Calculated properties

the gas-phase reaction ZnCl(NEt2) → ZnHCl + EtN=CHMe by r2SCAN-D4//PBE0-D3(BJ) (remark: not checked against measurements) → enthalpy of reaction at 298 K 85.6 kJ/mol
gaseous tBuI, name: tert-butyl iodide by binary-encounter-Bethe (BEB) theory on Hartree-Fock orbitals with an ωB97M-V threshold (remark: not checked against measurements) → total electron-impact ionization cross section at 70 eV 16.1 Å², total electron-impact ionization cross section at 100 eV 15.3 Å², total electron-impact ionization cross section at 200 eV 11.7 Å², total electron-impact ionization cross section at 500 eV 6.65 Å², total electron-impact ionization cross section at 1000 eV 3.98 Å²